Calculated properties

GeSiO4 (space group P2_1, no. 4), -0.8% biaxial strain in the (001) plane by DFT (PBEsol) → CBM effective mass 0.56 m_0
Hg2BeSTe2 (space group Imm2) by TASK → CBM effective mass 0.09 m_0
rhombohedral barium metatitanate, -1.6% uniaxial strain along [0001] by GLLB-SC → CBM effective mass 1.08 m_0 [experiment: unstrained BaTiO3 (phase not stated): electron mass = 10 m_e (smallest effective mass, slightly oxygen-deficient)]
HgInGaTe4 (mercury indium gallium telluride) (space group I-4, no. 82), +2.25% biaxial strain in the (001) plane by DFT (PBEsol) → CBM effective mass 0.07 m_0
GeSi7C8 (space group R3m, no. 160) by rSCAN → CBM effective mass 0.46 m_0
CdBeF4 (cadmium beryllium fluoride) (space group Cmmm, no. 65) by DFT (PBE) → CBM effective mass 0.53 m_0
MgZnO2 (space group P4/mmm) by LDA (VWN) → CBM effective mass 0.25 m_0
InGaS2 (indium gallium sulfide), two-dimensional (2D) nanosheet, +0.5% biaxial strain in its plane by DFT (PBEsol) → CBM effective mass 0.21 m_0
ZnSnO3 (space group C2/m), +2% uniaxial strain along [010] by DFT (PBEsol) → CBM effective mass 0.16 m_0
Hf2TiO6 (space group Immm) by DFT (PBE) (remark: doubtful) → CBM effective mass 2.62 m_0
Ga3AlO6 (space group R3), -0.8% biaxial strain in the (0001) plane by r2SCAN+D4 → CBM effective mass 0.31 m_0
diniobium pentoxide (space group Pbam, no. 55) by DFT (PBEsol) → CBM effective mass 0.73 m_0 [experiment: Nb2O5 (α): electron mass = 4 m_e (oxygen-deficient, n-type, Seebeck effect)]
In2GaAlP4 (indium gallium aluminum phosphide) (space group R3m, no. 160), +2.4% uniaxial strain along [11-20] by DFT (PBE) → CBM effective mass 0.09 m_0
zirconium orthogermanate (space group Cmmm, no. 65) by r2SCAN meta-GGA → CBM effective mass 0.40 m_0
YSc2InN4 (space group I4/mmm), +4.5% shear strain between [110] and [001] by r2SCAN+rVV10 → CBM effective mass 0.35 m_0
10H-carborundum (space group P3m1, no. 156), +2% uniaxial strain along [0001], other dimensions held by GFN1-xTB (tight binding) → CBM effective mass 0.60 m_0 [experiment: unstrained SiC (α, P63mc): electron mass = 0.6 m_e (averaged effective mass)]
Ca5Cl2Br8 (space group P4/n, no. 85) by DFT (PBE) (remark: doubtful) → CBM effective mass 1.18 m_0
Mg2PtO4 (magnesium platinum oxide) (space group Imma, no. 74), -2.25% uniaxial strain along [001] by DFT-LDA → CBM effective mass 0.72 m_0
SnWO5 (tin tungsten oxide) (space group I4mm, no. 107), at 12 GPa by r2SCAN meta-GGA (remark: doubtful) → CBM effective mass 1.11 m_0
MgZnSe2 (magnesium zinc selenide) (space group P3m1, no. 156) by DFT-LDA → CBM effective mass 0.12 m_0
Rb2Li2TeSe3 (space group P3m1, no. 156), at 0.5 GPa by DFT (PBE) → CBM effective mass 0.42 m_0
monoclinic indium(II) selenide (space group C2/m, no. 12), at 1 GPa by PBE+D3(BJ) (remark: doubtful: the gap is so narrow that the bands may be inverted) → CBM effective mass 0.17 m_0 [experiment: InSe (phase not stated) at ambient pressure: electron mass = 0.143 m_e]
natrite (disodium carbonate) by RPBE → CBM effective mass 0.63 m_0
AuSbS2 (space group C2/c, no. 15) by DFT (PBE) → CBM effective mass 0.55 m_0